First-principles data

orthorhombic SnSrO$_{3}$ (space group Pnma), substitutional La on the Sr site; r2SCAN with HSE06 band edges (remark: further charges may be stable); (1+/0) defect level above the top of the valence band 3.51 eV; (1+/0) defect level below the bottom of the conduction band 0.02 eV